{"compound": "Nb6C5N", "space_group": "P-31m", "method": "r²SCAN", "volume [Å³ per atom]": 11}
{"compound": "cubic ZrSn₃O", "space_group": "Pm3̄m, cubic", "method": "r²SCAN", "volume [Å³ per atom]": 20}